Calculated properties

diamond (carbon), substitutional Pd
functional: HSE06
distance from the Pd atom to its nearest neighbour, C (charge -1): 1.86 Å
displacement of the Pd atom from the lattice site (charge -1): 0.00 Å
distance from the Pd atom to its nearest neighbour, C (charge -2): 1.85 Å
displacement of the Pd atom from the lattice site (charge -2): 0.12 Å